Simulation summary

Y$_2$Pd$_2$In [Cmmm] by r2SCAN => imaginary part of the interband dielectric function at 3 eV 12, imaginary part of the interband dielectric function at 5 eV 7.1
CaGeP [P4/nmm] by r2SCAN => imaginary part of the interband dielectric function at 3 eV 7.8, imaginary part of the interband dielectric function at 5 eV 11
SrCu$_5$P$_3$ [Cmcm] by r2SCAN => imaginary part of the interband dielectric function at 0.5 eV 32, imaginary part of the interband dielectric function at 0.75 eV 34, imaginary part of the interband dielectric function at 1 eV 20, imaginary part of the interband dielectric function at 1.25 eV 12, imaginary part of the interband dielectric function at 1.5 eV 8.6, imaginary part of the interband dielectric function at 2 eV 9.4
CuPd5Se8 [F-43m] by r2SCAN => imaginary part of the interband dielectric function at 0.5 eV 28, imaginary part of the interband dielectric function at 0.75 eV 33, imaginary part of the interband dielectric function at 1 eV 31, imaginary part of the interband dielectric function at 1.25 eV 30, imaginary part of the interband dielectric function at 1.5 eV 30, imaginary part of the interband dielectric function at 2 eV 19
MnPt$_4$Cu$_4$ [I4/mmm] by r2SCAN => imaginary part of the interband dielectric function at 3 eV 14, imaginary part of the interband dielectric function at 5 eV 5.8
BaAg$_3$Si [P4/nmm] by r2SCAN => imaginary part of the interband dielectric function at 3 eV 7.6, imaginary part of the interband dielectric function at 5 eV 4.8
CaLa$_2$Pd$_4$Al$_3$ [P-4m2] by r2SCAN => imaginary part of the interband dielectric function at 0.5 eV 87, imaginary part of the interband dielectric function at 0.75 eV 45, imaginary part of the interband dielectric function at 1 eV 32, imaginary part of the interband dielectric function at 1.25 eV 24, imaginary part of the interband dielectric function at 1.5 eV 18, imaginary part of the interband dielectric function at 2 eV 13
Al11S16 [P-4m2] by r2SCAN => imaginary part of the interband dielectric function at 0.5 eV 3.6, imaginary part of the interband dielectric function at 0.75 eV 2.7, imaginary part of the interband dielectric function at 1 eV 0.56, imaginary part of the interband dielectric function at 1.25 eV 0.29, imaginary part of the interband dielectric function at 1.5 eV 0.34, imaginary part of the interband dielectric function at 2 eV 0.10
Ni$_4$Al$_3$Ge [R3] by r2SCAN => imaginary part of the interband dielectric function at 0.5 eV 6.4, imaginary part of the interband dielectric function at 0.75 eV 14, imaginary part of the interband dielectric function at 1 eV 32, imaginary part of the interband dielectric function at 1.25 eV 30, imaginary part of the interband dielectric function at 1.5 eV 20, imaginary part of the interband dielectric function at 2 eV 25
C$_{18}$H$_{16}$IS$_8$ [P-1] by r2SCAN+rVV10 => imaginary part of the interband dielectric function at 3 eV 3.1, imaginary part of the interband dielectric function at 5 eV 1.1
La$_2$ScPt$_3$Al$_4$ [P-4m2] by r2SCAN => imaginary part of the interband dielectric function at 0.5 eV 63, imaginary part of the interband dielectric function at 0.75 eV 50, imaginary part of the interband dielectric function at 1 eV 37, imaginary part of the interband dielectric function at 1.25 eV 22, imaginary part of the interband dielectric function at 1.5 eV 22, imaginary part of the interband dielectric function at 2 eV 15
Y$_2$CTe [P6$_3$/mmc] by r2SCAN => imaginary part of the interband dielectric function at 0.5 eV 0.42, imaginary part of the interband dielectric function at 0.75 eV 2.5, imaginary part of the interband dielectric function at 1 eV 6.2, imaginary part of the interband dielectric function at 1.25 eV 6.2, imaginary part of the interband dielectric function at 1.5 eV 6.9, imaginary part of the interband dielectric function at 2 eV 8.5
La$_6$PTe$_3$S$_2$ [C2/m] by r2SCAN+rVV10 => imaginary part of the interband dielectric function at 0.5 eV 80, imaginary part of the interband dielectric function at 0.75 eV 25, imaginary part of the interband dielectric function at 1 eV 22, imaginary part of the interband dielectric function at 1.25 eV 13, imaginary part of the interband dielectric function at 1.5 eV 5.3, imaginary part of the interband dielectric function at 2 eV 2.2
MgNiRh$_2$ [P4/mmm] by r2SCAN => imaginary part of the interband dielectric function at 0.5 eV 102, imaginary part of the interband dielectric function at 0.75 eV 108, imaginary part of the interband dielectric function at 1 eV 65, imaginary part of the interband dielectric function at 1.25 eV 40, imaginary part of the interband dielectric function at 1.5 eV 26, imaginary part of the interband dielectric function at 2 eV 20
TaNi$_2$Ru [I4/mmm] by r2SCAN => imaginary part of the interband dielectric function at 3 eV 29, imaginary part of the interband dielectric function at 5 eV 11
Mn$_3$Sn [Pm-3n] by r2SCAN => imaginary part of the interband dielectric function at 0.5 eV 50, imaginary part of the interband dielectric function at 0.75 eV 44, imaginary part of the interband dielectric function at 1 eV 35, imaginary part of the interband dielectric function at 1.25 eV 32, imaginary part of the interband dielectric function at 1.5 eV 26, imaginary part of the interband dielectric function at 2 eV 18
Ta5Mo4Cr [P4/mmm] by r2SCAN => imaginary part of the interband dielectric function at 0.5 eV 73, imaginary part of the interband dielectric function at 0.75 eV 36, imaginary part of the interband dielectric function at 1 eV 32, imaginary part of the interband dielectric function at 1.25 eV 29, imaginary part of the interband dielectric function at 1.5 eV 18, imaginary part of the interband dielectric function at 2 eV 17
Ta10Ge6C [P-31m] by r2SCAN => imaginary part of the interband dielectric function at 0.5 eV 73, imaginary part of the interband dielectric function at 0.75 eV 53, imaginary part of the interband dielectric function at 1 eV 41, imaginary part of the interband dielectric function at 1.25 eV 34, imaginary part of the interband dielectric function at 1.5 eV 27, imaginary part of the interband dielectric function at 2 eV 24
Sc$_4$Bi$_2$AsTe [P2/m] by r2SCAN+rVV10 => imaginary part of the interband dielectric function at 3 eV 14, imaginary part of the interband dielectric function at 5 eV 8.4
cobalt ditelluride [P6$_3$mc] by r2SCAN+rVV10 => imaginary part of the interband dielectric function at 0.5 eV 19, imaginary part of the interband dielectric function at 0.75 eV 26, imaginary part of the interband dielectric function at 1 eV 23, imaginary part of the interband dielectric function at 1.25 eV 34, imaginary part of the interband dielectric function at 1.5 eV 20, imaginary part of the interband dielectric function at 2 eV 16
Sc$_8$CTe$_4$S$_3$ [R-3m] by r2SCAN => imaginary part of the interband dielectric function at 3 eV 7.9, imaginary part of the interband dielectric function at 5 eV 8.2
LaMg$_3$Ni [P2$_1$/m] by r2SCAN => imaginary part of the interband dielectric function at 3 eV 11, imaginary part of the interband dielectric function at 5 eV 3.6
Ca$_2$Ni$_3$B$_6$ [Cmmm] by r2SCAN => imaginary part of the interband dielectric function at 0.5 eV 24, imaginary part of the interband dielectric function at 0.75 eV 46, imaginary part of the interband dielectric function at 1 eV 47, imaginary part of the interband dielectric function at 1.25 eV 38, imaginary part of the interband dielectric function at 1.5 eV 26, imaginary part of the interband dielectric function at 2 eV 17
manganese gallium nitride [Pm-3m] by r2SCAN => imaginary part of the interband dielectric function at 0.5 eV 49, imaginary part of the interband dielectric function at 0.75 eV 18, imaginary part of the interband dielectric function at 1 eV 16, imaginary part of the interband dielectric function at 1.25 eV 18, imaginary part of the interband dielectric function at 1.5 eV 16, imaginary part of the interband dielectric function at 2 eV 14
Ta$_2$RhPt [Cmmm] by r2SCAN => imaginary part of the interband dielectric function at 0.5 eV 25, imaginary part of the interband dielectric function at 0.75 eV 19, imaginary part of the interband dielectric function at 1 eV 21, imaginary part of the interband dielectric function at 1.25 eV 21, imaginary part of the interband dielectric function at 1.5 eV 23, imaginary part of the interband dielectric function at 2 eV 32
Ba$_2$BiRhO$_6$ [Fm-3m] by r2SCAN => imaginary part of the interband dielectric function at 3 eV 8.4, imaginary part of the interband dielectric function at 5 eV 2.4
La$_3$YNi$_4$ [Pmm2] by r2SCAN => imaginary part of the interband dielectric function at 3 eV 13, imaginary part of the interband dielectric function at 5 eV 6.2
BaIr$_6$In$_{12}$ [R-3m] by r2SCAN => imaginary part of the interband dielectric function at 0.5 eV 86, imaginary part of the interband dielectric function at 0.75 eV 41, imaginary part of the interband dielectric function at 1 eV 25, imaginary part of the interband dielectric function at 1.25 eV 19, imaginary part of the interband dielectric function at 1.5 eV 21, imaginary part of the interband dielectric function at 2 eV 18
Mg$_2$ZnAl$_2$ [P4/mbm] by r2SCAN => imaginary part of the interband dielectric function at 3 eV 10, imaginary part of the interband dielectric function at 5 eV 2.0
Mg3NiIn [C2/m] by r2SCAN => imaginary part of the interband dielectric function at 3 eV 9.5, imaginary part of the interband dielectric function at 5 eV 2.4
TcAl6 [Cmcm] by r2SCAN => imaginary part of the interband dielectric function at 3 eV 32, imaginary part of the interband dielectric function at 5 eV 10
HfTa2N [P4/nmm] by r2SCAN => imaginary part of the interband dielectric function at 0.5 eV 59, imaginary part of the interband dielectric function at 0.75 eV 47, imaginary part of the interband dielectric function at 1 eV 39, imaginary part of the interband dielectric function at 1.25 eV 45, imaginary part of the interband dielectric function at 1.5 eV 31, imaginary part of the interband dielectric function at 2 eV 13